a-InGaZnO4 (low density, 5.24 g/cc), O atom (bonded to 2 In, 1 Ga and 1 Zn at 1.84 to 2.40 Å), pristine structure from quench run 2 / LAK on r2SCAN geometries (remark: such values missed their lab check; a learned potential made the glass) / quadrupole coupling C_Q of ¹⁷O -3.11 MHz
amorphous In-Ga-Zn oxide (In:Ga:Zn = 2:1:1), O atom (bonded to 3 In and 1 Zn; 3.78 Å from the defect) at an O vacancy holding one H (charge +1; as H on metal; the missing O was bonded to 1 In, 1 Ga and 1 Zn; nearest metals Ga at 1.8 Å, In at 2.3 Å, Zn at 2.6 Å, Ga at 3.3 Å and Zn at 3.5 Å) / DFT (r2SCAN) (remark: not checked against measurements; a learned potential made the glass; without the cell's charged background, about 0.2 eV higher per unit of positive charge; with the core hole its sign may differ) / initial-state O 1s binding-energy shift (relative to its element's mean in the defect-free film) 0.20 eV / initial-state O 1s binding-energy shift (relative to the same atom without the defect) 0.01 eV
H-passivated Si(110) with a single H bonded to every outermost Si atom, reaction SnCl4 → SnCl3* + Cl* (opening one of the surface's Si-Si bonds), slab cell with a surface area of 1.25 nm² / r2SCAN+rVV10 (remark: not checked against measurements) / reaction energy (from the separated reactants to the adsorbed products) 0.43 eV
α-quartz silicon dioxide, nearest-neighbor F_i–H_i pair, charge +1, spin 1/2, about C1 symmetry, nucleus: Si with 4 O at 1.59 to 1.69 Å, 1.69 Å from the atom with the most spin / DD-PBE0 on HSE06 geometries (remark: HSE06, which gave the structure, may spread the hole too far) / net spin on the atom (in its Voronoi cell) -0.008 electrons